First-principles data

| Formula | Case | Functional | Remark | Momentum-transfer cross section (at 100 eV) [Å²] | Momentum-transfer cross section (at 300 eV) [Å²] |
|---|---|---|---|---|---|
| pair of neutral Lu and Hg atoms in vacuum | classical trajectories on the repulsive branch of the lowest potential curve found, at the stated c.m. energy | scalar-relativistic CCSD(T) | not checked against measurements | 5.62 | 3.67 |